{"formula": "uncovered Mo(110) compared with OH/NH-terminated β-Si₃N₄(0001) (6.0 and 6.0 per nm² respectively)", "case": "initial uptake of MoCl5 after the inhibitor (dimethylamino)trimethylsilane (100 Pa; a layer with a one-molecule gap in each cell wherever it stays), precursor at 10 Pa", "xc": "transition-state theory on rev-vdW-DF2//r²SCAN+rVV10 (no better than guessing on published processes)", "remark": "this method missed its lab check on sticking probabilities; first steps on ideal surfaces, not a film's selectivity; the slab has a lower form; this approach missed its lab check on selectivity; uptake on Mo(110) may be too high; uptake on hydroxylated Si3N4 is rough", "log₁₀ of the uptake-rate ratio of Mo(110) to hydroxylated Si₃N₄ at 250 °C": 4.0, "log₁₀ of the uptake-rate ratio of Mo(110) to hydroxylated Si₃N₄ at 400 °C": 4.1, "log₁₀ of the uptake-rate ratio of Mo(110) to hydroxylated Si₃N₄ at 550 °C": 4.1}